| Compound | Case | Functional | Core-level Pt 4f7/2 binding energy (from the Fermi level, calibrated to one measured line) [eV] | Core-level Pt 4f7/2 binding-energy shift (relative to the substrate's own line) [eV] |
|---|---|---|---|---|
| bare (111)-oriented platinum surface | surface Pt atom (bonded to 9 Pt, and to O of the adsorbate; level with the adsorbate-free surface's top heavy atom; one of 3 alike) beside intact adsorbed O2, coverage 0.94 per nm² | PBEsol ΔSCF on r2SCAN+rVV10 geometries | 71.12 | 0.06 |